Computed values

r2SCAN+rVV10 gives Cs2 Ge2 O3 [R-3m] a volume of 23.0 Å³/atom. r2SCAN+U predicts that Gd1 Na1 O4 Ti1 [Pnma] (remark: the magnetic order is undecided) has a magnetic moment of 0.00 μB/atom. r2SCAN+rVV10 predicts that CsTi3Bi5 [P6/mmm] has a formation energy of -0.39 eV/atom. DFT-r2SCAN predicts that Cu1 Li1 Nb1 O4 [C2/c] has a formation energy of -2.13 eV/atom. r2SCAN+U predicts that MnO(OH) [Pc] has a largest atomic moment of 3.40 μB, a magnetisation of 1.39 T and a lead of parallel spins over the best other order of 7.8 meV per magnetic atom. r2SCAN+U gives CrTaOCl5 [P1] a largest atomic moment of 3.06 μB, a magnetisation of 0.00 T and a lead of parallel spins over the best other order of -2 meV per magnetic atom. DFT-r2SCAN predicts that Rb1 S3 Ta1 [P63mc] has a volume of 26.9 Å³/atom. DFT-r2SCAN gives Be1 H4 Li2 [I-42d] an electronic permittivity by r2SCAN of 3.04. DFT-r2SCAN predicts that Ge3 La1 Pd1 [I4mm] has a volume of 20.3 Å³/atom. DFT-r2SCAN gives CaNiIn3 [Pnma] a formation energy of -0.39 eV/atom. r2SCAN+U predicts that Hg2 Mn1 O6 Te1 [R-3] has a formation energy of -1.12 eV/atom. r2SCAN+U predicts that O6 Ra2 Tc1 Ti1 [Fm-3m] has a volume of 13.5 Å³/atom. DFT-HSE06 predicts that CsNdTe2 [R-3m] (remark: 4f levels left out) has a computed least direct gap of 2.60 eV. r2SCAN+rVV10 predicts that As1 K1 Pt1 [P213] has a volume of 24.6 Å³/atom. r2SCAN+rVV10 gives gamma-Sr2GeSe4 a formation energy of -1.51 eV/atom. DFT-r2SCAN gives Al1 Mn2 Nb1 [Fm-3m] a formation energy of -0.23 eV/atom. DFT-r2SCAN predicts that Cs1 I1 O3 U1 [Cmcm] has a shear modulus of 11 GPa and a Young's modulus of 28 GPa. r2SCAN+U predicts that Ca5 F38 Ge2 Ti5 [P-1] has a volume of 15.6 Å³/atom. DFT-HSE06 predicts that Li1 Lu1 S2 [R-3m] has a formation energy of -2.02 eV/atom. r2SCAN+rVV10 predicts that As2 Cs2 Mn1 Tc1 [Pccm] has a formation energy of -0.44 eV/atom. r2SCAN+rVV10 gives As4 Ni3 Rb2 [Fmmm] a largest atomic moment of 0.27 μB, a magnetisation of 0.00 T, a size of the spin polarisation at Fermi level of 4 % and a lead of parallel spins over the best other order of 2 meV per magnetic atom. HSEsol gives Au3 Cs3 Sb2 [R-3m] a computed band gap of 1.66 eV. DFT-r2SCAN predicts that K1 Li1 Na1 P1 [F-43m] has a volume of 20.6 Å³/atom. r2SCAN+U predicts that Cl6 Cs2 Mn1 Na1 [I4/mmm] has a formation energy of -1.89 eV/atom.